Calculated properties

optB88-vdW//rev-vdW-DF2 run on reaction Mo(NH2)Cp2* → MoCp2(NH)* + H* on Mo/N-terminated β-Mo2N(001) (remark: this method puts whole depositions too far uphill; the program warned about an electronic state) finished: ΔE of reaction with adsorbates at infinite separation = -0.08 eV
r²SCAN+rVV10//rev-vdW-DF2 run on reaction HF* + O* → OH* + F* on Mo(110) (remark: not checked against measurements) finished: ΔE of reaction with adsorbates at infinite separation = -0.71 eV
optB88-vdW//rev-vdW-DF2 run on the reaction Al(N(CH3)2)2(Me-amd)* → Al(N(CH3)2)2* + Me-amd* on Al/Ni-terminated NiAl(110), Me-amd: N,N'-dimethylacetamidinate (remark: this method puts whole depositions too far uphill) finished: ΔE of reaction with adsorbates at infinite separation = 0.13 eV
r²SCAN+rVV10 run on amorphous HfO2, reaction Hf-O + CH3OH → Hf-OCH3 + H-O of one molecule with one Hf-O bond, at one 2.2 Å bond picked as typical, with the attacked Hf bonded to 8 O, and the leaving O to 3 Hf at angles of 103° and 144° to the bond (remark: this method missed its lab check on reaction energies; a learned potential made the glass; other bonds change too; the search is unsure in glasses with a metal; the attacked bond doesn't fully break) finished: ΔE_rxn (vs. free molecule + empty glass, negative = favourable) = 3.13 eV
r²SCAN+rVV10 run on amorphous Al2O3 surface with an OH density of 7.2 nm⁻², reaction [CH3O3S]* + MoO2Cl2 → Cl* + [CH3O3S]MoO2Cl at a full inhibitor layer of methanesulfonic acid (bound by MeSO3H + OH* → CH3SO3* + H2O; 3.6 per nm²), surface cell area 1.11 nm² (remark: not checked against measurements; one patch of a glass that a learned potential made; the slab has a lower form) finished: reaction energy between isolated reactants and isolated products = 0.95 eV
r²SCAN+rVV10//rev-vdW-DF2 run on dissociation step *Rh(C2H4)2 → *Rh(C2H4) + *C2H4 on the (111) facet of Rh (remark: this method puts whole depositions too far uphill; the slab's lower magnetic state isn't used) finished: ΔE of reaction with adsorbates at infinite separation = -0.08 eV
HSE06-D3(BJ)//r²SCAN+rVV10 run on methylated amorphous SiO2 with 2.8 Si-CH3/nm² and 1.4 OH/nm² (model of SiOCH), reaction O-H* + Ru(EtCp)(NC4H4) → O-Ru(EtCp)* + pyrrole (Ru(EtCp)(NC4H4) = (ethylcyclopentadienyl)(pyrrolyl)ruthenium) at a full inhibitor layer of bis(dimethylamino)dimethylsilane (bound by SiMe2(NMe2)2 + H* → SiC4H12N* + C2H7N; 0.7 per nm²), surface cell area 1.45 nm² (remark: not checked against measurements; one patch of a glass that a learned potential made; the slab may have a lower form) finished: energy of the adsorbed products relative to the separated reactants = 0.57 eV, reaction energy between isolated reactants and isolated products = 1.30 eV
rev-vdW-DF2 run on the reaction CpH* → (Cp)* + H* on Si-terminated NbSi2(10-12) (remark: not checked against measurements) finished: ΔE of reaction with adsorbates at infinite separation = 0.03 eV
optB88-vdW//rev-vdW-DF2 run on the reaction Ru(PhEt)* → Ru(cyclo[C(CH2CH2)CHCHCHCHCH])* + H* on Ru(10-15), PhEt: ethylbenzene (remark: this method puts whole depositions too far uphill) finished: ΔE of reaction with adsorbates at infinite separation = -0.35 eV
rev-vdW-DF2 run on the reaction CH3O* + NH3* → CH3OH* + NH2* on N-terminated ε-TaN(10-11) (remark: not checked against measurements) finished: ΔE of reaction with adsorbates at infinite separation = 0.58 eV
rev-vdW-DF2 run on reaction Ti(CH3CH(CH3)O)2* → Ti(CH3CH(CH3)O)(CH3C(CH3)O)* + H* on N/Ti-terminated TiN(100) (remark: this method puts whole depositions too far uphill) finished: ΔE of reaction with adsorbates at infinite separation = 1.11 eV
r²SCAN+rVV10//rev-vdW-DF2 run on the reaction BHCl2* → BHCl* + Cl* on Co(0001) (remark: not checked against measurements) finished: ΔE of reaction with adsorbates at infinite separation = -0.49 eV